First-principles data

When rhombohedral Y2Sc3In2N7 [No. 160] (-1.5% biaxial strain in the (0001) plane) is calculated with PET-OMat-S (machine-learned potential), the elastic strain energy is 7.223 meV atom⁻¹ and the mean in-plane normal stress in the tension-positive convention is -6.151 GPa.
We ran PET-OMAD-S (machine-learned potential) on rock-salt SrS (+0.8% uniaxial strain along [111]) and found that its elastic strain energy is 0.305 meV atom⁻¹ and its σ (uniaxial, tension positive) is 0.485 GPa.